DFT results

Formula & Symmetry & Functional & Remark & Result \\
\hline
lanthanum lutetium oxide & R-3c & DFT-r2SCAN & - & hole mass (harmonic mean over directions) 0.974 m_e \\
Al3CuNiPtZr3 & P-6 & MS2 & doubtful: it includes the strain energy of another functional's geometry & energy of formation -0.74 eV per atom \\
AgBiSeTe & R-3m & DFT-HSE06 & - & computed smallest direct gap 1.122 eV \\
lanthanum iron aluminum oxide (LaFeAl2O6) & P4/mmm & SCAN & not the ground state & density of states within about 0.2 eV of the Fermi level 0.095 states/eV per atom; spin polarisation near the Fermi level -99.47 %; largest spin moment on one atom 3.961 μB \\